Within r²SCAN+rVV10 on rescaled rev-vdW-DF2 geometries, substitutional Ag at the Ru site 2.2 Å below the Ru/Si-terminated (110) surface of CsCl-type RuSi (remark: the same calculation in rev-vdW-DF2 missed its lab check on pure metals) is found to have a substitution energy (Ag taken from solid Ag, Ru returned to solid Ru) of 2.85 eV. Within transition-state theory on ωB97M(2)//PBE0-D3(BJ), the gas-phase reaction GeCl3(OMe) → GeHCl3 + HCHO (remark: not checked against measurements) is found to have a log10 of the high-pressure rate constant in s⁻¹ (200 °C) of -20.7, a log10 of the high-pressure rate constant in s⁻¹ (300 °C) of -14.8 and a log10 of the high-pressure rate constant in s⁻¹ (400 °C) of -10.7. the reaction HF* → F* + H* on Al-terminated θ-CuAl2(001) precovered with 10.9 F per nm² (1.46 nm² of surface per periodic cell) was studied in harmonic transition-state theory on r²SCAN+rVV10//rev-vdW-DF2 (remark: the same calculation in rev-vdW-DF2 missed its lab check on clean surfaces' barriers; the surface itself rearranges; the layer has a lower arrangement that the search missed; the barrier may be too high, as the path starts above the reactants' lowest state; counts from the reactant's rearranged layer; the top may be too high, as its layer is in a higher form than the reactant's; the search may have missed a lower arrangement of the layer; may include a further rebuilding of the surface; the saddle is mainly another motion than the bond's breaking), where its log10 of the backward rate constant in s⁻¹ (300 °C, per site at unit coverages) equals -20.6. SiCl4 adsorbed at a hydroxylated β-Ga2O3(010) surface with 5.8 singly coordinated and 5.8 bridging OH per nm² (coverage 0.73 per nm², reacted: split into SiCl3 (on O) and Cl (on Ga), 1 Si-Cl bond opened) was studied in HSE06-D3//r²SCAN+rVV10 (remark: not checked against measurements; other products may be lower), where its reactive adsorption energy from the gas (negative if exothermic) equals -2.06 eV. Within DFT-HSE06, interstitial Au in β-Si3N4 (P63/m) (charge -2, spin 1/2, about Cs symmetry, nucleus: Si with 5 N at 1.73 to 2.05 Å, 3.58 Å from the atom with the most spin) (remark: this charge is never the stable one; the isotropic part lacks core polarization) is found to have a principal ²⁹Si hyperfine value (smallest in size) of -9.61 MHz, a principal ²⁹Si hyperfine value (middle in size) of -9.61 MHz and a principal ²⁹Si hyperfine value (largest in size) of -16.3 MHz. a single water molecule introduced into a-In2O3 (remaining whole or reacting to form two -OH groups) (mean over sites beside voids, Fermi level at the conduction band minimum, against water vapour) was studied in DD-PBE0 (remark: a learned potential made the glass; not checked against measurements, and a related check on crystals missed; without dispersion), where its formation energy (charge 0, as two hydroxyls) equals -1.15 eV and its formation energy (charge 0, as a whole molecule) equals -0.47 eV. Within r²SCAN ΔSCF on r²SCAN+rVV10 geometries, a Hf atom (in Cl3H2HfO2Y; bonded to O and 3 Cl) of the adsorbed product of the step Y-O-H* + HfCl4 → Y-O-HfCl3* + HCl (earlier: YCp3 binds at O-H and loses Cp as CpH, then H2O replaces the grafted group's Cp with OH, releasing CpH (twice)) on hydroxylated α-cristobalite SiO2(101) (single silanols, 4.9 OH/nm²) (surface coverage 0.61 nm⁻²) (remark: not checked against measurements; one OH had gained or lost an atom beforehand, which the equation doesn't show; the product may have lower forms; less sure for a transition metal in a compound) is found to have a core-level Hf 4f7/2 binding-energy shift (relative to Hf bonded to 4 Cl in gaseous HfCl4) of -1.40 eV, an initial-state part of the Hf 4f7/2 shift (relative to Hf bonded to 4 Cl in gaseous HfCl4) of -0.90 eV and a final-state (screening) part of the Hf 4f7/2 shift (relative to Hf bonded to 4 Cl in gaseous HfCl4) of -0.50 eV. the gas-phase dissociation CH2I2 → CHI2 + H was studied in r²SCAN-D4//ωB97X-D3(BJ) (remark: not checked against measurements), where its bond dissociation energy at 0 K equals 3.85 eV. Within DD-RSH-CAM, Si at the B position (SiB) in zinc-blende BN (remark: this method missed its lab check) is found to have a transition level above valence band (+1/-1) of 6.24 eV and a transition level below conduction band (+1/-1) of 0.30 eV. Within PBE0-D3(BJ) on r²SCAN+rVV10 geometries, one He atom in fluorosilicate glass (SiOF) with 7% F (modelled as Si36F8O68) (remark: not checked against measurements; the glass is a bond-switching model) is found to have a solution energy at the lowest site (from the free gas, negative if bound, median over 5 cells) of -0.05 eV. Within rev-vdW-DF2 with spin-orbit coupling, monolayer ZrS2 on monolayer GaSe in antiparallel AbbA BaC stacking (stacking listed bottom to top, anions in uppercase, layers strained to a common in-plane lattice constant) (remark: not checked against measurements) is found to have a valence band maximum relative to the vacuum above (at 0.14 of the way from Γ to K) of -6.007 eV, a share of the valence band maximum on layer 1 from the bottom of 89 %, a share of the valence band maximum on layer 2 from the bottom of 11 %, a conduction band minimum relative to the vacuum above (at M) of -5.419 eV, a share of the conduction band minimum on layer 1 from the bottom of 1 % and a share of the conduction band minimum on layer 2 from the bottom of 99 %. As2NiZr2 (P63/mmc) (crystal structure from r2SCAN) was studied in PBEsol + Boltzmann transport with a constant mean free path (remark: not checked against measurements), where its transverse orbital magnetoresistance Δρ/ρ (averaged over three axes, with field times mean free path at 100 T nm) equals 3.5 %, its transverse orbital magnetoresistance Δρ/ρ (averaged over three axes, with field times mean free path at 1000 T nm) equals 130 %, its longitudinal orbital magnetoresistance Δρ/ρ (averaged over three axes, with field times mean free path at 100 T nm) equals 1.6 % and its longitudinal orbital magnetoresistance Δρ/ρ (averaged over three axes, with field times mean free path at 1000 T nm) equals 24 %. The band of the symmetric C-H stretch of CH3 bonded to Si (3 modes per cell) at the reacting site after the step Si-H* + SiMe3(NMe2) → Si-SiMe3* + HNMe2 on Si0.5Ge0.5(100)-(2×1), with one H on each dimer atom (1.2 nm² cell) was studied in DFT-PBEsol (remark: not checked against measurements; one random arrangement of the alloy; the product may have lower forms), where its infrared intensity (per cell, field normal to the surface) equals 6.0 km/mol. A Ru interstitial (Ru_i) in monoclinic HfO2 (P21/c) (M_tot = 0 μ_B at q = 0, M_tot = 1 μ_B at q = -1, metastable state at q = 0) was studied in DD-r²SCAN (remark: a lower electronic state was found; one charge is never the lowest (negative U); such values missed their lab check), where its relaxation energy (charge 0, from the geometry of charge -1) equals 1.63 eV, its Huang Rhys factor (charge 0, from the geometry of charge -1) equals 45, its effective phonon energy (charge 0, along the 0/-1 configuration coordinate) equals 32 meV, its relaxation energy (charge -1, from the geometry of charge 0) equals 1.58 eV, its Huang Rhys factor (charge -1, from the geometry of charge 0) equals 56 and its effective phonon energy (charge -1, along the 0/-1 configuration coordinate) equals 25 meV. CH2OH* → HCHO* + H* on the Si-terminated NbSi2(10-12) surface was studied in RPBE//rev-vdW-DF2 (remark: not checked against measurements; the surface itself rearranges), where its reaction energy (each species adsorbed separately) equals -0.50 eV. Within scalar-relativistic Hartree-Fock, an isolated neutral Rb–Sb atom pair (lowest electronic state found, relative to the separated-atom limit) (remark: not checked against measurements) is found to have an interaction energy (1.3 Å apart) of 79.49 eV, an interaction energy (1.4 Å apart) of 56.18 eV, an interaction energy (1.5 Å apart) of 39.87 eV, an interaction energy (1.6 Å apart) of 28.49 eV, an interaction energy (1.8 Å apart) of 15.01 eV and an interaction energy (2 Å apart) of 8.402 eV. Within DFT-r2SCAN, magnesium- and silicon-codoped wurtzite AlN, with 16.7% and 16.7% of cation sites occupied, respectively ((0001) film, biaxial strain ε = -1%, one Al32Mg8Si8N48 quasirandom cell, no domain walls) (remark: the same calculation in r2SCAN+rVV10 missed its lab check) is found to have a piezoelectric constant d33,f of a clamped film (along its normal) of 3.25 pm/V. a slab model of the tetragonal Hf0.5Zr0.5O2 (112) surface (P42/nmc, free-standing, 8 cation layers) (indexed with a = 3.6 Å, b = 3.6 Å, c = 5.2 Å, Hf and Zr on alternating planes, each surface with 3 NH in place of O per 37 Å²) was studied in r²SCAN+rVV10 (remark: not checked against measurements), where its mean bond length of N bound to 4 cations (inside the film) equals 2.16 Å and its mean Bader charge of N bound to 4 cations (inside the film) equals -1.68 e. Within LAK on r²SCAN geometries, an O atom (bonded to 3 In; 3.32 Å from the defect) at an O vacancy (charge 0; the missing O was bonded to 1 In and 2 Zn; nearest metals Zn at 1.6 Å, In at 1.8 Å, Zn at 2.1 Å, Zn at 3.8 Å and In at 4.0 Å) in low-density amorphous structure of InGaZnO4 at 5.24 grams per cubic centimetre (remark: such values missed their lab check; a learned potential made the glass) is found to have a quadrupole coupling C_Q of ¹⁷O of 3.82 MHz. The coherent twin boundary on (111) in GaP (F-43m) (a rotation twin) was studied in PBEsol on r²SCAN geometries (remark: not checked against measurements), where its fault energy equals 16.2 mJ/m². a 4-atom Ag cluster on monolayer WS2 (lowest flat-lying form) was studied in r²SCAN+rVV10, where its shortest Ag-Ag distance within the cluster equals 2.62 Å, its shortest distance to a surface S atom equals 2.62 Å, its net Bader charge on the cluster equals 0.35 e, its net Hirshfeld spin moment on the cluster equals 0.0 μB and its adhesion energy against the free cluster frozen in this shape (positive if bound) equals 1.45 eV. Within r²SCAN+rVV10, polar orthorhombic (Pca21) ZrO2 with B on 6.25% of the cation sites and compensating vacancies on 1.56% of the O sites (stress-free, one quasi-random Zr30B2O63 cell, uniform polarization reversal through the tetragonal structure) (remark: the band's highest image may be no saddle; the tetragonal structure is distorted) is found to have a volume per cation site (at the transition state) of 33.89 Å³ and a calculated band gap (at the transition state) of 4.43 eV. Within DFT-PBEsol, tetragonal P42/nmc HfO2 with La substituting 6.25% of the cation sites and charge-compensating vacancies on 1.56% of the O sites (lattice-matched to the polar phase's (111) plane under 0% biaxial strain, own minimum-energy orientation, cation disorder from a single Hf30La2O63 SQS) (remark: not checked against measurements; the tetragonal cell is distorted, and is tetragonal only on average) is found to have a shortest edge of the pseudocubic cell of 5.108 Å, a middle edge of the pseudocubic cell of 5.115 Å and a longest edge of the pseudocubic cell of 5.158 Å. An In atom (bonded to 4 O and 1 H; to 5 O without the defect; 1.95 Å from the defect) at an O vacancy holding one H (charge +1; as H on metal; the missing O was bonded to 2 In and 2 Zn; nearest metals Zn at 1.9 Å, In at 2.1 Å, In at 2.3 Å, Zn at 2.9 Å and Zn at 3.5 Å) in In-Zn-O in the amorphous phase (In:Zn at. ratio 1:2) was studied in HSE06 on r²SCAN geometries (remark: such values missed their lab check, which had only other elements; a learned potential made the glass), where its quadrupole coupling C_Q of ¹¹⁵In equals 281 MHz.